DFT results

monoclinic silicon diselenide (SiSe2) in P21/c by DD-RSH-CAM with spin-orbit coupling -> theoretical bandgap energy 3.74 eV [expt.: SiSe2 (phase not stated): band gap 2.4 eV]
zinc-blende Ge0.5Si0.5 by hybrid DFT (HSE06) -> theoretical bandgap energy 1.10 eV [expt.: Ge0.5Si0.5 (alloy, amorphous): optical gap 1.45 eV (film, hydrogenated a-Si,Ge:H, about 50 at.% Ge, glow discharge, Tauc plot)]
BaAl2C2 in P-3m1 by hybrid DFT (HSE06) -> theoretical bandgap energy 0.30 eV
HgZn6O7 in R3 by hybrid DFT (HSE06) -> theoretical bandgap energy 1.62 eV